Computed values

HSE06 predicts that an O vacancy with added NH near the a-La₂O₃/a-SiO₂ interface (in the amorphous La₂O₃, 0.5 Å away from interface 1) (remark: one site in one model; the passivant doesn't stay bonded at the defect; its depth differs with its charge; this method missed its lab check) has an isotropic N-14 hyperfine coupling constant of the atom with the largest spin density, charge state +3 of 25.4 MHz.

transition-state theory on rev-vdW-DF2//r2SCAN+rVV10 gives the reaction O-InMe(dmp)* + NH3 → O-In(NH2)(dmp)* + CH4 (co-reactant's ligand exchange; following O-H* + InMe2(dmp) → O-InMe(dmp)* + CH4; the grafted In is bonded to one O of the surface; dmp = 3-dimethylaminopropyl) on α-cristobalite SiO2(101) with 4.9 single silanols per nm² (1.63 nm² cell) (remark: r2SCAN+rVV10 missed its lab check on barriers; a higher saddle may lie on the way) a log10 of the barrier-crossing rate in s⁻¹ per vacant site from the gas phase at 100 °C and 1 Torr of -6.4, a log10 of the barrier-crossing rate in s⁻¹ per vacant site from the gas phase at 200 °C and 1 Torr of -4.7, a log10 of the barrier-crossing rate in s⁻¹ per vacant site from the gas phase at 300 °C and 1 Torr of -3.5, a log10 of the barrier-crossing rate in s⁻¹ per vacant site from the gas phase at 400 °C and 1 Torr of -2.7, a lg(k/s⁻¹) for passage over the barrier from the adsorbed state at 100 °C of -3.9 and a lg(k/s⁻¹) for passage over the barrier from the adsorbed state at 200 °C of -0.5.

HSE06 gives a silicon monovacancy near the interface of Si₃N₄ with the (001) face of silicon (4-fold Si-coordinated site in Si, 3.8 Å away from interface 1, E_F = E_V(Si), μ from elemental Si) (remark: one site in one model; the defect moves or rebonds away from this site; includes a wider rearrangement of the stack; its rebonding leaves an atom further out short of a bond; not converged with the cell's size; not checked against measurements) a formation energy (q = -1) of 3.71 eV.

r2SCAN+rVV10//rev-vdW-DF2 gives the reaction Ru(hfac)2(CO)2(g) + 5/3 O3(g) → Ru(s) + 2 CF3CHO(g) + 3 CF2O(g) + CO2(g) + 4 CO(g) (hfac: hexafluoroacetylacetonate) (remark: this method missed its lab check, putting depositions too far uphill) an electronic energy change of the reaction, ΔE of -6.49 eV, a reaction free energy ΔG(T = 200 °C, p_i = 1 bar for each gas) of -12.98 eV, a reaction free energy ΔG(T = 300 °C, p_i = 1 bar for each gas) of -14.23 eV and a reaction free energy ΔG(T = 400 °C, p_i = 1 bar for each gas) of -15.46 eV.

LAK + Landauer transport predicts that the fcc Rh Σ11 (113)[1-10] symmetric tilt GB with Ag at the boundary (substitutional (Rh replaced), solute loading 8.35 atoms per nm²) (remark: the same calculation in r2SCAN missed its lab check on pure metals' clean boundaries; may not be converged) has an additional specific resistance due to the solute of 0.346 fΩ m², a specific resistance (resistance × area) of 0.532 fΩ m², a 1 − T̄ (T̄ = mean electron transmission probability) of 55.9 % and a ballistic Landauer conductance per unit area of 1.051 ×10¹⁵ S/m².

r2SCAN predicts that an O atom (bonded to 1 In, 1 Ga and 1 Zn; 2.84 Å from the defect) at an O vacancy with one H 2.9 Å away (charge -1; as H on metal; the missing O was bonded to 1 Ga and 2 Zn; the metals nearest to the vacant site are Ga at 1.5 Å, Zn at 1.7 Å, Zn at 1.8 Å, Zn at 2.7 Å and Ga at 3.3 Å) in amorphous phase of In-Ga-Zn-O with 1:3:6 cation stoichiometry (remark: such values missed their lab check; a learned potential made the glass; metals trap two of the electrons, and in HSE06 such forms are almost never as stable as charge +1) has an oxygen-17 quadrupolar coupling C_Q of 4.66 MHz and a quadrupolar asymmetry of 0.60.

PBEsol on rescaled r2SCAN geometries predicts that an added bromine atom in amorphous WN (average over simulation cells, lowest-energy site half occupied, in equilibrium with Br₂ treated as an ideal gas) (remark: not checked against measurements; a site's energy may be too low, if the glass itself settled; a most stable site has a host atom moved to another place, and a lower one may have been missed; the glass itself settled at a site, which makes this unsure; a learned potential made the glass) has a log₁₀(p/bar) of the gas at 25 °C of 18.1, a log₁₀(p/bar) of the gas at 100 °C of 16.4 and a log₁₀(p/bar) of the gas at 400 °C of 13.2.

r2SCAN+rVV10 gives a shorted capacitor of polar (Pca21) HfO2 (001) between Pt(110) electrodes (8 cation planes thick, fcc Pt strained to fit the film, abrupt single-domain model, polarization counted from cubic fluorite, polarized from bottom to top, with one O moved from the film's outermost layer into the electrode at the bottom interface, one per 79 Å², neutral cell, planes counted from the interface that the polarization points away from) (remark: not checked against measurements; the electrode is strained by up to 6.2%; an electrode reconstructed; the defect may be spread over several sites) an average cation Bader charge in cation layer 7 of 2.65 e and an average cation Bader charge in cation layer 8 of 2.50 e.

rev-vdW-DF2 gives Ru_3 supported on non-terminated Ge(100) with a p(2×2) buckled-dimer structure (lowest-energy motif found, surface reactions not excluded) (remark: the same calculation in r2SCAN+rVV10 missed its lab check; an atom lies within the surface; the lowest form lies wholly beneath the top layer; it reacts with the surface, and a lower structure may well be missing) an average adatom–adatom binding energy per atom of the cluster, isolated-adatom reference (positive = attractive) of -0.04 eV and a formation energy per atom with respect to bulk metal of 0.36 eV.

r2SCAN+rVV10//rev-vdW-DF2 predicts that Hf(CH₃)(ad) + H(ad) → Hf(ad) + CH₄(ad) on Hf/N-terminated HfN(100) (remark: the same calculation in rev-vdW-DF2 missed its lab check; the saddle is only one stage's, and another may be higher; a lower minimum lies just before the saddle; DFT didn't follow the whole path) has an E_TS − E_IS, with the reactants adsorbed separately as the initial state of 1.37 eV.

r2SCAN+rVV10 predicts that a rearranged surface-fluorinated wz-ZnO(10-10) slab bearing F, with HF adsorbed at an areal density of 3.0 nm⁻² (1.34 nm² supercell) (remark: a rebuilt layer, which a real surface needn't reach) has a shift of the vacuum level from the unmodified surface, relative to the potential deep in the slab of -0.58 eV.

binary-encounter-Bethe (BEB) theory on G0W0 levels//ωB97X-D3(BJ) gives gaseous SnH3(NCO) (name: trihydrido(isocyanato)tin) (remark: not checked against measurements) an incident electron energy at maximum ionization cross section of 74 eV.

DD-RSH-CAM gives the Pd(Sn) defect in dizinc stannate [P4₁22, no. 91] (remark: less sure for a partly filled d or f shell; the carriers may be the host's own; a charge may not be stable; the host's gap may be too wide) a (2+/+) thermodynamic transition level above the valence band edge of 1.13 eV and a (2+/+) thermodynamic transition level below the conduction band edge of 3.64 eV.

LAK on r2SCAN geometries gives an O atom (bonded to 3 In; 3.82 Å from the defect) at interstitial H (charge +1; as a hydroxyl; nearest metals Zn at 2.4 Å, In at 2.6 Å, In at 2.7 Å, In at 2.8 Å and In at 3.4 Å) in amorphous phase of In-Ga-Zn-O with 3:1:1 cation stoichiometry (remark: such values missed their lab check; a learned potential made the glass) an oxygen-17 quadrupolar coupling C_Q of 5.11 MHz.

RPBE//r2SCAN+rVV10 predicts that the reaction Sn* + 4 F* + 2 CO(g) → Sn vacancy + SnF4(CO)2(g) at a top Sn atom (originally bonded to 5 O and 1 F) on surface-fluorinated rutile-type SnO₂(110) with an areal F density of 9.3 nm⁻² (1.29 nm² supercell) (remark: not checked against measurements; sensitive to the slab's thickness) has an energy of the overall reaction per atom removed of 2.58 eV.

r2SCAN-D4/SMD//B3LYP-D4 predicts that the oxidation of the Si–H bond in the SiGe cluster model SiH₂(GeH₃)–H by H₂SO₅ in aqueous solution (one-step oxidation by 1 molar preassociated etchant with 3 added explicit waters) (remark: this method missed its lab check; B3LYP-D4 and ωB97M-V disagree, so the saddle may be misplaced) has a Gibbs free energy of activation ΔG‡ at 25 °C for the greatest climb from the reactants or any previously reached minimum of 74.1 kJ/mol and a log10 of the pseudo-first-order Eyring rate constant per bond in s⁻¹ at 25 °C and 1 mol/L preassociated etchant of -0.2.